DFT results

| Crystal | Symmetry | Case | Method | Result |
|---|---|---|---|---|
| SrPd2P4 | I4/mmm | - | PET-MAD-S 1.6 (machine-learned potential) | bulk elastic modulus 93 GPa |
| TiWPtAl3 | Amm2 | uniaxial strain ∥ [010]: -3% | DFT-PBEsol | lowest Γ-point phonon frequency excluding acoustic modes (imaginary reported as negative) 106.8 1/cm |